DFT results

formula; space group; method; formation energy per atom [eV per atom]; expt.
Na5Li2P5O16; C2/c; r2SCAN+rVV10; -2.43; -
Na₅InS₂ (sodium indium sulfide); P4/nmm, tetragonal; r2SCAN+rVV10; -0.96; -
lithium metaborate; Cmc2₁, orthorhombic; HSE06; -2.42; LiBO2 (monoclinic, P21/c): formation enthalpy -1019.2 kJ/mol, or -2.6408 eV/atom (298 K)
Mg-Cu-Au compound MgCuAu₂; Fm3̄m, cubic; r2SCAN; -0.34; -
Sn₃K₃Sb₂As; Cmc2₁, orthorhombic; r2SCAN+rVV10; -0.45; -
LiMgIn2; I4/mmm; r2SCAN; -0.25; -
PtN₄Cl₄; I4/m, tetragonal; r2SCAN+D4; -0.21; -
yellow-phase rubidium tin iodide; -; r2SCAN+rVV10; -1.03; -
ZnIn₂SnTe₄ (zinc indium tin telluride); P3m1, trigonal; r2SCAN+rVV10; -0.36; -
B1 lanthanum phosphide; -; r2SCAN+rVV10; -1.82; formation enthalpy -1.57 eV/atom (NaCl type)
HfOBr₂; Immm, orthorhombic; r2SCAN; -2.27; -
PaP3; P63/mmc; r2SCAN; -0.77; -